Calculated properties

Formula; Space group; Theory; Result
InGa3AlSb5; R3m; PBEsol; "C44 24.37 GPa; ν (Hill average) 0.271; empirical-model Hv 4.032 GPa; longitudinal acoustic velocity (polycrystalline average) 3.993 km s⁻¹; v_t (polycrystal) 2.237 km s⁻¹; θ_D from elastic constants 238.9 K"
YCuZnAl₂; I4mm; MACE-MPA-0 (machine-learned potential); "C44 61.20 GPa; ν (Hill average) 0.277; longitudinal acoustic velocity (polycrystalline average) 5.441 km s⁻¹; v_t (polycrystal) 3.021 km s⁻¹; θ_D from elastic constants 381.8 K"
TaZr₃Ti₂N₆; P-3m1; PET-OMat-S (machine-learned potential); "C44 162.9 GPa; ν (Hill average) 0.289; longitudinal acoustic velocity (polycrystalline average) 7.365 km s⁻¹; v_t (polycrystal) 4.013 km s⁻¹; θ_D from elastic constants 597.9 K"
La2CSe; P63/mmc; PET-OMAD-S (machine-learned potential); "C44 42.82 GPa; ν (Hill average) 0.339; longitudinal acoustic velocity (polycrystalline average) 4.352 km s⁻¹; v_t (polycrystal) 2.150 km s⁻¹; θ_D from elastic constants 248.4 K"
dizirconium silicide; I4/mcm; PET-OMAD-S (machine-learned potential); "C44 90.04 GPa; ν (Hill average) 0.235; longitudinal acoustic velocity (polycrystalline average) 5.834 km s⁻¹; v_t (polycrystal) 3.434 km s⁻¹; θ_D from elastic constants 425.8 K"
Cs2MgGeTe4; I-42m; PET-OMAD-S (machine-learned potential); "C44 8.36 GPa; ν (Hill average) 0.277; longitudinal acoustic velocity (polycrystalline average) 2.451 km s⁻¹; v_t (polycrystal) 1.361 km s⁻¹; θ_D from elastic constants 136.0 K"
MgCd3S2Se2; R-3m; PET-OMAD-S (machine-learned potential); "C44 38.49 GPa; ν (Hill average) 0.293; longitudinal acoustic velocity (polycrystalline average) 4.494 km s⁻¹; v_t (polycrystal) 2.433 km s⁻¹; θ_D from elastic constants 295.5 K"
In₅GaP₄Sb₂; P3m1; PBEsol; "C44 23.06 GPa; ν (Hill average) 0.303; empirical-model Hv 3.870 GPa; longitudinal acoustic velocity (polycrystalline average) 4.213 km s⁻¹; v_t (polycrystal) 2.239 km s⁻¹; θ_D from elastic constants 247.2 K"
V8Au; I4/mmm; PET-OMat-S (machine-learned potential); "C44 52.31 GPa; ν (Hill average) 0.368; longitudinal acoustic velocity (polycrystalline average) 5.569 km s⁻¹; v_t (polycrystal) 2.544 km s⁻¹; θ_D from elastic constants 354.8 K"
NaLiTiTeO6; R3; PBEsol; "C44 20.22 GPa; maximum phonon frequency at Γ (simulation cell) 687.1 1/cm; E_mix (ref. Na₂TiTeO₆ and Li₂TiTeO₆, both R3) 4.622 meV/atom; ν (Hill average) 0.237; longitudinal acoustic velocity (polycrystalline average) 4.868 km s⁻¹; v_t (polycrystal) 2.857 km s⁻¹"
Sc₂PdAg; Fm-3m; PBEsol; "C44 41.98 GPa; ν (Hill average) 0.353; longitudinal acoustic velocity (polycrystalline average) 4.736 km s⁻¹; v_t (polycrystal) 2.257 km s⁻¹; θ_D from elastic constants 286.6 K"
RaTiO3; Pm-3m; LDA; "C44 134.0 GPa; ν (Hill average) 0.240; longitudinal acoustic velocity (polycrystalline average) 6.458 km s⁻¹; v_t (polycrystal) 3.778 km s⁻¹; θ_D from elastic constants 533.6 K"
LiCa₄Ga₃N₆; Im-3m; PBEsol; "C44 29.57 GPa; ν (Hill average) 0.282; longitudinal acoustic velocity (polycrystalline average) 5.731 km s⁻¹; v_t (polycrystal) 3.157 km s⁻¹; θ_D from elastic constants 419.0 K"
TaCuCo4; F-43m; PBEsol; "C44 110.6 GPa; maximum local spin moment 0.772 Bohr magnetons; ν (Hill average) 0.314; longitudinal acoustic velocity (polycrystalline average) 5.748 km s⁻¹; v_t (polycrystal) 2.993 km s⁻¹; θ_D from elastic constants 441.4 K"
Hg₃ZnSe₂Te₂; R3m; Stillinger-Weber (force field); "C44 16.87 GPa; ν (Hill average) 0.345; longitudinal acoustic velocity (polycrystalline average) 3.045 km s⁻¹; v_t (polycrystal) 1.480 km s⁻¹; θ_D from elastic constants 160.7 K"
HfSnS₄; I-4; PET-MAD-S 1.6+D3(BJ) (machine-learned potential); "C44 15.68 GPa; ν (Hill average) 0.271; longitudinal acoustic velocity (polycrystalline average) 2.527 km s⁻¹; v_t (polycrystal) 1.417 km s⁻¹; θ_D from elastic constants 155.5 K"
LaNiGe; P-6m2; PET-OMat-S (machine-learned potential); "C44 25.47 GPa; ν (Hill average) 0.383; longitudinal acoustic velocity (polycrystalline average) 3.947 km s⁻¹; v_t (polycrystal) 1.716 km s⁻¹; θ_D from elastic constants 208.2 K"
Hf₃V₂CN₄; P3m1; PET-OMat-S (machine-learned potential); "C44 99.23 GPa; ν (Hill average) 0.268; longitudinal acoustic velocity (polycrystalline average) 6.435 km s⁻¹; v_t (polycrystal) 3.623 km s⁻¹; θ_D from elastic constants 543.7 K"
RuCu₄Al₃; P3m1; MACE-MPA-0 (machine-learned potential); "C44 41.51 GPa; ν (Hill average) 0.336; longitudinal acoustic velocity (polycrystalline average) 5.220 km s⁻¹; v_t (polycrystal) 2.593 km s⁻¹; θ_D from elastic constants 363.6 K"
Al₄BAs₃Sb₂; R3m; PET-OMat-S (machine-learned potential); "C44 28.51 GPa; ν (Hill average) 0.282; empirical-model Hv 4.614 GPa; longitudinal acoustic velocity (polycrystalline average) 5.008 km s⁻¹; v_t (polycrystal) 2.757 km s⁻¹; θ_D from elastic constants 316.1 K"
Ca2Ni3As; R-3m; SevenNet-l3i5 (machine-learned potential); "C44 35.04 GPa; ν (Hill average) 0.317; longitudinal acoustic velocity (polycrystalline average) 5.259 km s⁻¹; v_t (polycrystal) 2.724 km s⁻¹; θ_D from elastic constants 360.3 K"
BaAuSnGe₂; I4mm; SevenNet-l3i5 (machine-learned potential); "C44 12.67 GPa; maximum phonon frequency at Γ (simulation cell) 146.8 1/cm; E_mix (ref. BaAuSn₃ and BaAuGe₃, both I4mm) 34.27 meV/atom; ν (Hill average) 0.413; longitudinal acoustic velocity (polycrystalline average) 2.968 km s⁻¹; v_t (polycrystal) 1.145 km s⁻¹"
MgCoNi₂C; P4/mmm; PET-OMat-S (machine-learned potential); "C44 69.62 GPa; ν (Hill average) 0.310; longitudinal acoustic velocity (polycrystalline average) 6.664 km s⁻¹; v_t (polycrystal) 3.494 km s⁻¹; θ_D from elastic constants 524.3 K"
LiCd2GaS4; I-42m; PET-OMat-S (machine-learned potential); "C44 28.29 GPa; ν (Hill average) 0.314; longitudinal acoustic velocity (polycrystalline average) 4.366 km s⁻¹; v_t (polycrystal) 2.272 km s⁻¹; θ_D from elastic constants 265.0 K"